{"compound": "bare W(110)", "system": "WF6 adsorbed on a full inhibitor layer of acetic acid (bound by AcOH → C2H3O2* + ½ H2; 7.4 per nm²), less one molecule per cell,, 1.48 nm² cell", "method": "transition-state theory on rev-vdW-DF2//r2SCAN+rVV10", "remark": "not checked against measurements; the adsorbed precursor is ionized, so this holds only at about one per cell; with estimated vibrations", "molecular desorption activation energy from the local Arrhenius slope at 400 °C [eV]": 0.85, "base-10 logarithm of the rate constant for desorption of the intact molecule in s⁻¹ at 250 °C": 7.3, "base-10 logarithm of the rate constant for desorption of the intact molecule in s⁻¹ at 400 °C": 9.1, "base-10 logarithm of the rate constant for desorption of the intact molecule in s⁻¹ at 550 °C": 10.3}
{"compound": "AlN(0001), with NH2 on three in four of the top Al atoms and NH3 on the rest, carrying the product of N-H* + Ru(dmpd)2 → N-Ru(dmpd)* + Hdmpd", "system": "H2 adsorbed, 1.00 nm² supercell", "method": "transition-state theory on optB88-vdW//r2SCAN+rVV10", "remark": "not checked against measurements; the polar slab has an unscreened field; the precursor's own reaction is doubtful; the reference surface relaxed to a lower form", "molecular desorption activation energy from the local Arrhenius slope at 250 °C [eV]": 0.02, "base-10 logarithm of the rate constant for desorption of the intact molecule in s⁻¹ at 150 °C": 11.5, "base-10 logarithm of the rate constant for desorption of the intact molecule in s⁻¹ at 250 °C": 11.6, "base-10 logarithm of the rate constant for desorption of the intact molecule in s⁻¹ at 350 °C": 11.6, "base-10 logarithm of the rate constant for desorption of the intact molecule in s⁻¹ at 450 °C": 11.6}
{"compound": "bare Ru(0001)", "system": "tris(tert-butoxy)(hydroxy)silane adsorbed on a full inhibitor layer of aniline (bound by aniline → C6H6N* + ½ H2; 1.9 per nm²), less one molecule per cell,, 1.57 nm² cell", "method": "transition-state theory on optB88-vdW//r2SCAN+rVV10", "remark": "not checked against measurements; with estimated vibrations", "molecular desorption activation energy from the local Arrhenius slope at 250 °C [eV]": 1.99, "base-10 logarithm of the rate constant for desorption of the intact molecule in s⁻¹ at 150 °C": -4.5, "base-10 logarithm of the rate constant for desorption of the intact molecule in s⁻¹ at 250 °C": 0.1, "base-10 logarithm of the rate constant for desorption of the intact molecule in s⁻¹ at 350 °C": 3.1}
{"compound": "bare TiC(100)", "system": "RuO4 adsorbed, 1.21 nm² cell", "method": "transition-state theory on rev-vdW-DF2//r2SCAN+rVV10", "remark": "not checked against measurements; a structure isn't fully relaxed", "molecular desorption activation energy from the local Arrhenius slope at 250 °C [eV]": 3.84, "base-10 logarithm of the rate constant for desorption of the intact molecule in s⁻¹ at 150 °C": -27.3, "base-10 logarithm of the rate constant for desorption of the intact molecule in s⁻¹ at 250 °C": -18.5, "base-10 logarithm of the rate constant for desorption of the intact molecule in s⁻¹ at 350 °C": -12.6, "base-10 logarithm of the rate constant for desorption of the intact molecule in s⁻¹ at 450 °C": -8.3}
{"compound": "amorphous HfO2 with 6.7 OH/nm²", "system": "HfCl4 adsorbed on a full inhibitor layer of butyltrihydroxysilane (bound by Si(nBu)(OH)3 + OH* → SiC4H11O3* + H2O; 4.2 per nm²), less one molecule per cell,, 1.19 nm² supercell", "method": "transition-state theory on optB88-vdW//r2SCAN+rVV10", "remark": "not checked against measurements; one patch of a glass that a learned potential made; the reference layer relaxed to a lower form; with estimated vibrations", "molecular desorption activation energy from the local Arrhenius slope at 250 °C [eV]": 1.64, "base-10 logarithm of the rate constant for desorption of the intact molecule in s⁻¹ at 150 °C": -2.2, "base-10 logarithm of the rate constant for desorption of the intact molecule in s⁻¹ at 250 °C": 1.6, "base-10 logarithm of the rate constant for desorption of the intact molecule in s⁻¹ at 350 °C": 4.1}
{"compound": "bare Co(0001)", "system": "MoCl5 adsorbed on a full inhibitor layer of trimethoxy(propyl)silane (bound by Si(nPr)(OMe)3 → SiC6H15O3* + ½ H2; 1.4 per nm²), less one molecule per cell,, 1.47 nm² cell", "method": "transition-state theory on r2SCAN+rVV10", "remark": "not checked against measurements; with estimated vibrations", "molecular desorption activation energy from the local Arrhenius slope at 400 °C [eV]": 4.78, "log₁₀ of the Arrhenius prefactor for desorption of the intact molecule, in s⁻¹, at 400 °C": 17.9, "base-10 logarithm of the rate constant for desorption of the intact molecule in s⁻¹ at 250 °C": -28.2, "base-10 logarithm of the rate constant for desorption of the intact molecule in s⁻¹ at 400 °C": -17.9, "base-10 logarithm of the rate constant for desorption of the intact molecule in s⁻¹ at 550 °C": -11.4}
{"compound": "clean TiN(100)", "system": "tricarbonyl(cycloheptatriene)molybdenum adsorbed on a full inhibitor layer of 3-hexyne (bound by hexyne → C6H9* + ½ H2; 2.8 per nm²), less one molecule per cell,, 1.78 nm² supercell", "method": "transition-state theory on r2SCAN+rVV10", "remark": "not checked against measurements; its electronic state is in doubt; with estimated vibrations", "molecular desorption activation energy from the local Arrhenius slope at 250 °C [eV]": 1.34, "log₁₀ of the Arrhenius prefactor for desorption of the intact molecule, in s⁻¹, at 250 °C": 20.2, "base-10 logarithm of the rate constant for desorption of the intact molecule in s⁻¹ at 150 °C": 4.3, "base-10 logarithm of the rate constant for desorption of the intact molecule in s⁻¹ at 250 °C": 7.3, "base-10 logarithm of the rate constant for desorption of the intact molecule in s⁻¹ at 350 °C": 9.4}
{"compound": "pristine Cu(111)", "system": "(1,3-cyclohexadiene)(methylcyclopentadienyl)iridium adsorbed, 0.88 nm² supercell", "method": "transition-state theory on optB88-vdW//r2SCAN+rVV10", "remark": "not checked against measurements", "molecular desorption activation energy from the local Arrhenius slope at 250 °C [eV]": 0.73, "base-10 logarithm of the rate constant for desorption of the intact molecule in s⁻¹ at 150 °C": 8.5, "base-10 logarithm of the rate constant for desorption of the intact molecule in s⁻¹ at 250 °C": 10.2, "base-10 logarithm of the rate constant for desorption of the intact molecule in s⁻¹ at 350 °C": 11.3, "base-10 logarithm of the rate constant for desorption of the intact molecule in s⁻¹ at 450 °C": 12.1}